DFT results

## YScMn2CSi2 (Cm), (010) surface, 5.5 Å film
optB88-vdW results
magnetic moment: 0.50 μB/atom

## Zr6O11 (No. 25), niobium-on-zirconium substitution (Nb_{Zr}) (site 3 of 6), 8.33% Nb-doped
PBEsol+DMFT results
largest lasting moment of a d shell in the paramagnet: 0.903 μB
largest instantaneous moment of a d shell: 1.494 μB

## (010)-oriented K2Cd3SnP4 surface (No. 8), thickness t = 6.4 Å
optB88-vdW results
remark: doubtful: it includes the strain energy of another functional's geometry
surface energy: 0.60 J/m2

## (010)-oriented Rb2WF4Cl2 surface (No. 12), thickness t = 12.3 Å
optPBE-vdW results
work function: 2.96 eV

## Zr2Se3Te, neutral Te vacancy in a sheet, 36-atom cell, from the pure elements
HSE results
remark: doubtful: it includes the strain energy of another functional's geometry
formation energy: 2.36 eV

## La2AsSb (No. 166), phosphorus-on-antimony substitution (P_{Sb}), substituted fraction x = 1/7
GGA-PBEsol results
substitution energy: -0.43 eV

## Al4B2As3Sb3 (No. 8)
GGA-PBEsol results
formation energy: 0.01 eV/atom

## V2Mn3Al (No. 123), rhenium-on-manganese substitution (Re_{Mn}) (next to 6 Mn and 8 V), substituted fraction x = 1/12
PBEsol+DMFT results
largest lasting moment of a d shell in the paramagnet: 0.678 μB
largest instantaneous moment of a d shell: 2.036 μB

## Ni2As (No. 225)
MACE-MPA-0 (machine-learned potential) results
formation energy: -0.23 eV/atom

## (110)-oriented Ti2FePtSb2 surface (No. 122), thickness t = 4.3 Å
DFT-LDA results
ionization potential: 4.23 eV

## Ag5Cu2 (R-3m), (11-20) surface, 5.6 Å film
GGA-PBEsol results
density of states within about 0.2 eV of the Fermi level: 0.328 states/eV per atom

## AlAsSiS (No. 156), free-standing 2D crystal, 2 layers thick
r²SCAN+D4+SOC results
electron effective mass: 0.69 m_e

## chalcopyrite CuGaS2, carbon-on-sulfur substitution (C_{S}), substituted fraction x = 1/16
DFT-LDA results
net spin moment of the cell: 0.050 μB
largest spin moment on one atom: 0.022 μB

## GaB4As4Sb (No. 82)
PET-OMAD-S (machine-learned potential) results
volume: 15.9 Å³/atom

## (101)-oriented WNi3Zn2 surface (No. 123), thickness t = 7.7 Å
r²SCAN+SOC results
remark: doubtful: it includes the strain energy of another functional's geometry
surface energy: 2.39 J/m2

## SrNbNO2 (No. 99), carbon-on-nitrogen substitution (C_{N}), substituted fraction x = 1/8
SCAN+rVV10 results
remark: doubtful: it includes the strain energy of another functional's geometry
substitution energy: 4.37 eV

## Ag3In4Sn (No. 156), lead-on-indium substitution (Pb_{In}) (next to 3 Ag and 9 In), substituted fraction x = 1/16
r²SCAN results
remark: doubtful: the cells may differ in a second way, such as a distortion that only some of them made, so their differences needn't come from the stated change
lattice constant a: 3.200 Å
lattice constant c: 20.87 Å
mean distance from the doped site to its 12 nearest neighbours: 3.269 Å
change in volume per atom: 1.191 %

## Al2PAs (C2/m), Si substituting for P, 1 in 12
r²SCAN results
lattice constant a: 13.21 Å
lattice constant b: 3.689 Å
lattice constant c: 6.397 Å
mean distance from the doped site to its 6 nearest neighbours: 2.574 Å
change in volume per atom: 0.504 %

## Fe5Ge (No. 164)
SevenNet-0 (machine-learned potential) results
shear modulus (Hill average): 40.99 GPa
Young's modulus (Hill average): 111.3 GPa
elastic constant C11: 213.5 GPa
elastic constant C12: 101.1 GPa
elastic constant C13: 80.40 GPa
elastic constant C33: 223.3 GPa

## (111)-oriented Ir3Rh surface (No. 221), thickness t = 17.6 Å
GGA-PBEsol results
work function: 5.53 eV

## WRhPt (No. 44)
r²SCAN results
volume: 14.7 Å³/atom

## (11-20)-oriented Cd4HgS4Se surface (No. 160), thickness t = 8.3 Å
HSE results
calculated band gap: 2.26 eV

## VCrB2 (No. 38), titanium-on-vanadium substitution (Ti_{V}), substituted fraction x = 1/7
r²SCAN results
substitution energy: -0.17 eV

## Ba2RuH6 (No. 225), neutral barium monovacancy (V_{Ba}), 36-atom host supercell
GGA-PBEsol results
net spin moment of the cell: 2.001 μB
largest spin moment on one atom: 0.418 μB